Formula & Space group & Functional & Formation energy [eV/atom] & experiment \\
\hline
Ag₈InAl₆MoF₃₂ & P-1 & r2SCAN & -2.8 & - \\
Pb2Bi2O4Se & I4/mmm & r²SCAN+rVV10 & -1.2 & - \\
KB₄O₆ & R-3 & r2SCAN & -2.5 & - \\
BeS & R3m & HSE06+D3 & -1.2 & BeS (F-43m): formation enthalpy = -55.8 kcal/mol (298 K) \\
Rb₂CuVTe₂Se₂ & Fdd2 & r²SCAN+rVV10 & -0.9 & - \\
MgRhCuCdSb₂ & Cc & r²SCAN+rVV10 & -0.3 & - \\
P₄O₆ & P2₁/m & r²SCAN+rVV10 & -1.6 & formation enthalpy = -1640 kJ/mol (monoclinic, 298 K) \\
NiGeO₃ & R-3 & r2SCAN & -1.6 & - \\
ZnMoO₂F₄ & Pmn2₁ & r²SCAN+rVV10 & -2.4 & - \\
Ta2CSe & R-3m & r2SCAN & -0.8 & - \\
NaCa(BF₄)(SO₄) & I-4m2 & r²SCAN+rVV10 & -2.8 & - \\
Mg₂₅Al₂O₂₈ & C2/m & HSEsol & -2.9 & - \\